Calculated properties

formula	space group	case	theory	remark	principal component of A(¹⁷⁷Hf) with the smallest absolute value [MHz]	¹⁷⁷Hf A-tensor eigenvalue of intermediate magnitude [MHz]	¹⁷⁷Hf A-tensor eigenvalue of largest magnitude [MHz]
HZO	Pc	F incorporated on the O sublattice paired with interstitial H (F_O–H_i), polar orthorhombic phase, Hf and Zr in alternate (001) planes, charge +1, spin 1/2, on the O site with 1 Hf and 2 Zr at a mean 2.11 Å, about C1 symmetry, nucleus: Hf with 7 O at 2.04 to 2.27 Å, 3.22 Å from the atom with the most spin	hybrid DFT (HSE06)	hardly checked against measurements for such a metal; this charge is never the stable one; the isotropic part lacks core polarization	-1.50	-9.88	-12.4
m-hafnia	-	C incorporated on the O sublattice paired with Si incorporated on the Hf sublattice (CO–SiHf), charge +3, spin 1/2, on the O site with 3 Hf at a mean 2.08 Å, about C1 symmetry, nucleus: Hf with 7 O at 2.04 to 2.42 Å, 3.2 Å from the atom with the most spin	hybrid DFT (HSE06)	the isotropic part lacks core polarization	39.1	39.3	47.3